Calculated properties

formula & space group & case & functional & remark & result \\
\hline
Si & Fd-3m & Hf_Si at the (111) CTB, charge state 0, relative to its bulk site & r2SCAN (VASP) & not checked against measurements; a lower structure may be missing & segregation energy in a hexagonally stacked layer 1.2 Å from the fault centre -0.047 eV; site energy ΔE in a cubic (ABC) stacking environment, 2.0 Å from the central plane of the planar defect -0.431 eV; site energy ΔE in a cubic (ABC) stacking environment, 4.3 Å from the central plane of the planar defect 0.010 eV; site energy ΔE in a cubic (ABC) stacking environment, 5.1 Å from the central plane of the planar defect 0.014 eV; site energy ΔE in a cubic (ABC) stacking environment, 7.5 Å from the central plane of the planar defect 0.002 eV \\
Cu & Fm-3m & Ti on Cu's site at the extrinsic stacking fault on (111) & RPBE on r2SCAN geometries & not checked against measurements & ΔE$_{seg}$ (site adjacent to the fault plane, nearest position, negative = segregation favored) -0.024 eV \\
Ge dangling bond backed by two Si and one Ge near the interface of SiO$_{2}$ on relaxed Si$_{0.5}$Ge$_{0.5}$(001) & - & 0.9 Å into the Si0.5Ge0.5 from interface 1, total charge +1, reaction: Ge-H + H on an anion → bare Ge + H2 & HISS & one path at one site in one model; the reactants have a lower arrangement; the same calculation in HSE06 missed its lab check & reactant-state energy relative to the separated neutral dangling bond, H$_{2}$ gas molecule and hole at the top of the Si$_{0.5}$Ge$_{0.5}$ valence band 0.02 eV \\
180° ferroelectric domain wall parallel to (010) in the polar orthorhombic (Pca2_1) phase of ZrO$_{2}$ & - & with the tetragonal pattern reversed and the polar layers shifted by half a cell, at +1% biaxial strain across the polar axis & DFT (r2SCAN) & not checked against measurements & domain wall energy per unit area 243.6 mJ/m²; barrier for the whole wall to move one step, with oxygen staying in its cation tetrahedron 474.9 mJ/m²; polarization step across the wall, oxygen staying in its cation tetrahedron 94.6 μC cm⁻² \\
gaseous MoO2(OH)⁻ & - & singlet, anion of: hydroxodioxomolybdenum & ωB97X-D3(BJ) & - & Mo partial atomic charge (Hirshfeld) 0.34 e; Hirshfeld charge of each terminal oxygen attached directly to the central molybdenum -0.52 e; total Hirshfeld charge on the hydroxido ligand -0.30 e \\
amorphous In-Zn oxide (In:Zn = 1:1) & - & hydroxyl's H at interstitial H (charge -1; with two electrons trapped on metals) & DFT (r2SCAN) & such values missed their lab check, which had only other elements; a learned potential made the glass; most sites may ionize in a larger cell; some sites aren't minima in HSE06; most sites include a lasting rearrangement of the glass; most sites are probably less stable than at charge +1 & unsigned quadrupolar coupling C_Q of the ²H nucleus, average of 16 sites 0.227 MHz; ²H nuclear quadrupole coupling constant C_Q (absolute value, minimum over 16 sites) 0.132 MHz; magnitude of the ²H NQCC C_Q, highest of 16 sites 0.292 MHz; 1σ spread in the magnitude of C_Q(²H) across 16 sites 0.058 MHz; mean magnitude of the ²H quadrupolar coupling constant C_Q over the 6 sites whose O is bonded to 2 In and 1 Zn 0.219 MHz; size of the quadrupole coupling C_Q of ²H (mean over the 5 sites where its O is bonded to 3 In) 0.254 MHz \\
diamond-cubic Ge & Fd-3m & Ta on Ge's site, charge -1, 2 unpaired electrons, no free-carrier scattering, 1e20 defects/cm³ & PBEsol (partly with r2SCAN force constants) + T-matrix and Boltzmann transport & the same calculation in r2SCAN missed its lab check on dopants that give free carriers; leaves out scattering by the defect's spin or reorientation; from a small supercell, whose images affect the defect strongly; the host's gap nearly or wholly closes in this functional; sensitive to a small gap between the defect's levels & k$_{L}$ (T = 300 K, boundary scattering length 20 nm) 5.37 W/m·K; k$_{L}$ (T = 300 K, boundary scattering length 100 nm) 9.34 W/m·K; k$_{L}$ (T = 300 K, boundary scattering length 1000 nm) 14.7 W/m·K \\
electron-attachment-induced dissociation of gaseous NbS into Nb⁻ and a neutral sulfur atom & - & - & B2GP-PLYP-D3(BJ)//ωB97X-D3(BJ) & not checked against measurements; an atom's spin-orbit lowering may be too small & thermochemical onset at 0 K 4.89 eV \\
two-atom system of uncharged N and P in free space & - & collision: head-on, energy: CM frame, electronic state: lowest found & scalar-relativistic PBE0 & not checked against measurements & r$_{min}$ at 1 eV 1.158 Å; r$_{min}$ at 3 eV 1.127 Å; r$_{min}$ at 10 eV 1.050 Å; r$_{min}$ at 30 eV 0.926 Å; r$_{min}$ at 100 eV 0.721 Å; r$_{min}$ at 300 eV 0.4929 Å \\
a single W adatom on bare α-Al2O3(0001) & - & - & transition-state theory on rev-vdW-DF2 with r2SCAN+rVV10's prefactor & the same calculation in r2SCAN+rVV10 missed its lab check on barriers; assumes that the spin changes freely along the path & per-path rate constant for hopping in the lowest-barrier direction at 25 °C 0.0024 s⁻¹; per-path rate constant for hopping in the lowest-barrier direction at 100 °C 2.9 s⁻¹; per-path rate constant for hopping in the lowest-barrier direction at 250 °C 9600 s⁻¹; per-path rate constant for hopping in the lowest-barrier direction at 400 °C 850000 s⁻¹ \\
bimolecular oxidative-addition reaction between RhCl(CO)$_{2}$(g) and N$_{2}$H$_{4}$(g) producing Rh(NH$_{2}$)$_{2}$Cl(CO)$_{2}$(g) & - & - & PW6B95-D3(BJ)//ωB97X-D3(BJ) & the same calculation in ωB97M-V missed its lab check on activation energies; spin-contaminated & activation enthalpy ΔH‡ at 298 K for the singlet pathway from isolated reactants 57.7 kJ mol⁻¹ \\
low-density amorphous InGaZnO$_{4}$ (4.75 g/cm³) & - & In atom (with a share of the trapped electrons; neighbours O at 2.04, 2.19, 2.32 and 2.40 Å; nearest metal In at 2.90 Å; 5.04 Å from the defect) at an O vacancy holding one H (charge -1; as H on metal; the missing O was bonded to 3 In; nearest metals In at 2.0 Å, In at 2.2 Å, In at 2.3 Å, Ga at 3.2 Å and Zn at 3.6 Å) & r2SCAN ΔSCF & not checked against measurements; a learned potential made the glass; it may ionize in a larger cell; metals trap two of the electrons, and in HSE06 such forms are almost never as stable as charge +1; without the cell's charged background, about 0.2 eV higher per unit of positive charge & E$_{B}$(In 3d) − ⟨E$_{B}$(In 3d, defect-free film)⟩ -1.07 eV \\
a-SiO$_{2}$ with an OH site density of 4.1 sites/nm² & - & tetrakis(dimethylamido)hafnium adsorbed on a full inhibitor layer of butanoic acid (bound by nPrCOOH + OH* → C4H7O2* + H2O; 3.4 per nm²), less one molecule per cell,, surface cell area 1.45 nm² & r2SCAN+rVV10 & one patch of a glass that a learned potential made; the slab has a lower form & closest approach of the molecule's N to any surface H atom 1.58 Å; shortest Hf–O distance between the molecule and an inhibitor (Hf in the molecule, O in the inhibitor) 2.43 Å; Δz of the precursor's Hf from the undisturbed layer's top heavy atom, positive above it -1.6 Å; sum of the Bader net atomic charges over the adsorbed molecule 0.12 e \\
clean C(100)-(2×1) surface of diamond, with symmetric dimers, after uptake of 2.0 H atoms/nm² & - & reaction 1/2 H2(g) → H(surface), 1.01 nm² supercell & rev-vdW-DF2//r2SCAN+rVV10 & r2SCAN+rVV10 missed its lab check on metals; r2SCAN+rVV10's magnetism here may be an artefact & coverage-averaged reaction energy, 0 → this coverage -1.96 eV \\
Hf in place of one Al atom 1.1 Å below the Al-terminated Al3Ti(110) surface & - & - & r2SCAN+rVV10 on rescaled rev-vdW-DF2 geometries & the same calculation in rev-vdW-DF2 missed its lab check on pure metals & ΔE$_{sub}$ (Hf from Hf(s), Al to Al(s)) 0.57 eV; seg. energy (ref. like site at depth 4.0 Å, negative favors this site) 0.01 eV \\
gas-phase dissociative ionization e⁻ + SiMe2Ph → SiMe2 + Ph⁺ + 2 e⁻ & - & - & r2SCAN-D4//ωB97X-D3(BJ) & not checked against measurements & thermochemical onset at 0 K 11.53 eV \\